Simulation summary

Crystal, Case, Functional, Remark, Doping shift ΔEv of the lowest-energy component of the split VB edge [eV], Spectral weight of the lowest sublevel of the split valence band edge [%], Doping-induced shift of the second-lowest VBM-derived level [eV], Spectral weight of the second-lowest sublevel of the split valence band edge [%]
"Sb-doped 4H-SiC (P6₃mc, 1.3×10²¹ cm⁻³, 2.78% of C sites substituted)", "r2SCAN cell dimensions of the dopant-free crystal, periodic neutral dopants, h site 4-fold coordinated by Si, local point group 3m, spin-orbit effects excluded", TASK on r2SCAN geometries, "not checked against measurements; another form is close in energy, and other methods may prefer it; the valence band edge is ill-defined", -0.270, 60, 0.705, 34
"2H-MoSe2:P (P63/mmc, [P] = 6.7×10²⁰ cm⁻³, 2.08% of Se sites)", "bulk layered material, ordered neutral dopants, lattice constants fixed at pristine r2SCAN+rVV10 values, SOC neglected", r2SCAN on r2SCAN+rVV10 geometries, not checked against measurements, -0.470, 13, 0.123, 86
4H-SiC (P63mc) at a substitutional Al doping level of 7.6×10²⁰/cm³ (1.56% of Si lattice sites), "r2SCAN cell dimensions of the dopant-free crystal, periodic neutral dopants, h site 4-fold coordinated by C, local point group 3m, spin-orbit effects excluded", LAK on r2SCAN geometries, "not checked against measurements; another form is close in energy, and other methods may prefer it", -0.356, 8, 0.070, 91
hexagonal ZnO (P63mc) with Hf substituting for 6.25% of the Zn atoms (2.6×10²¹ cm⁻³), "periodic charge-neutral doping, pristine r2SCAN lattice constants, SOC not included", DFT (r2SCAN), not checked against measurements, -0.626, 10, 0.042, 67